First-principles data

Compound  Symmetry  System  Method  Remark  Result
freestanding (112̄0)-oriented film of wurtzite ZnO (P63mc, 10 cation layers thick)  -  with 1 × (O added as a peroxide) on each face per 29 Å² cell  r²SCAN+rVV10  not checked against measurements  average bond length d_avg of surface O coordinated to 3 metal atoms 1.89 Å; mean QTAIM charge of surface O with 3 nearest-neighbour cations -1.22 e; mean bond length of peroxide O bound to 2 cations (at the surface) 2.06 Å; mean Bader charge of peroxide O bound to 2 cations (at the surface) -0.68 e
gaseous HfCpCl3  -  10 Pa in 100 Pa of N2  unimolecular rate theory on CCSD(T)//PBE0-D3(BJ)  the same calculation in ωB97M-V missed its lab check on main-group rates  lg(k_upper / s⁻¹) at 100 °C, one-step unimolecular decomposition, sum over channels -40.4; lg(k_upper / s⁻¹) at 200 °C, one-step unimolecular decomposition, sum over channels -27.5; lg(k_upper / s⁻¹) at 300 °C, one-step unimolecular decomposition, sum over channels -19.1; lg(k_upper / s⁻¹) at 400 °C, one-step unimolecular decomposition, sum over channels -13.3; temperature at which the upper bound on the total single-step unimolecular decomposition rate constant reaches 0.01 s⁻¹ 745 °C
Si(100)-(2×1), with one H on each dimer atom  -  band of the C-C stretch of CH3 bonded to C (mixed with the wag of CH2 bonded to C and Si; one mode per cell) at the reacting site after the step Si-H* + Si(nPr)(OMe)3 → Si-Si(nPr)(OMe)2* + MeOH, 1.2 nm² cell  PBEsol  not checked against measurements; the product may have lower forms  IR intensity per cell with the field normal to the surface 0.2 km/mol
a-Al₂O₃ slab with 7.2 surface OH per nm²  -  reaction CHO2* + H* → H2 + CO2* at a full inhibitor layer of HCOOH (bound by HCOOH + OH* → CHO2* + H2O; 4.5 per nm²), 1.11 nm² cell  ωB97M-V//r²SCAN+rVV10  r2SCAN+rVV10 missed its lab check on layers' densities and losses; a product that is written as adsorbed lies loose; one patch of a glass that a learned potential made; other bonds change too; the gaseous product is hardly bound there; the initial surface has a lower form; the slab has a lower form  energy change of reaction, with the products still adsorbed 1.09 eV
CH₃CH(CH₂)CH₃ transfer from adsorbed Ta(CH₃CH(CH₂)CH₃)Cl₄ to the Al-terminated Al₃Ta(110) surface to leave adsorbed TaCl₄  -  -  harmonic transition-state theory on RPBE//rev-vdW-DF2  -  log10(kf/s⁻¹) at 200 °C 5.5; log10(kf/s⁻¹) at 300 °C 6.8; log10(kf/s⁻¹) at 400 °C 7.7
a free-standing (100) film of 8 cation layers cut from tetragonal (P42/nmc) ZrO2  -  indexed on a 3.6 × 3.6 × 5.2 Å cell, with 5 H2O taken up on each face per 37 Å² cell  PBEsol on r²SCAN+rVV10 geometries  the same calculation in r2SCAN+rVV10 missed its lab check; rough, as the bare film leaves this phase  ΔE per adsorbed H₂O with respect to the clean film (negative when adsorption is favored) -0.970 eV
InGaZnO₄  P2/m  O self-interstitial next to Sn substituting for Ga, Ga and Zn ordered in rows, charge 0, spin 1/2, about C1 symmetry, nucleus: Ga with 5 O at 1.84 to 2.06 Å, 1.84 Å from the atom with the most spin  HSE06  this charge is never the stable one; the isotropic part lacks core polarization  A_iso(⁶⁹Ga) -66.4 MHz; ⁶⁹Ga anisotropic hyperfine parameter b (A∥ = a + 2b) 4.86 MHz
SiF₂I(ads) → SiF₂(ads) + I(ads) on hexagonal MoSi₂(101̄1) (Si termination)  -  -  rev-vdW-DF2  not checked against measurements; the surface itself rearranges  reaction energy with each species adsorbed separately -0.60 eV